formula & symmetry & observed & method & remark & ΔHf [eV per atom] \\
\hline
rutile TiO₂ & - & formation enthalpy -945 kJ/mol (rutile, 298.15 K) & PBE & - & -3.02 \\
monoclinic ordered Sn₀.₂₅Si₀.₇₅O₂ & #5 & - & LDA & doubtful: it includes the strain energy of another functional's geometry & -2.65 \\
HfGeO4 & C2/m & - & PBEsol & - & -2.55 \\
CoPt3Ge4 & Pm & - & PBEsol & doubtful: it includes the strain energy of another functional's geometry & -0.46 \\